Calculated properties

We ran DD-PBE0 on HSE06 geometries on a defect pair of an In vacancy and N incorporated on the O sublattice (VIn–NO) in cubic diindium trioxide (charge +1, spin 1/2, on the In site with 6 O at a mean 2.19 Å, about C1 symmetry, nucleus: In with 5 O at 2.08 to 2.22 Å, 3.43 Å from the atom with the most spin) (remark: this charge is never the stable one; the sign means little, as η is near 1) and found that its indium-115 quadrupole coupling constant eQV_zz/h is 145 MHz.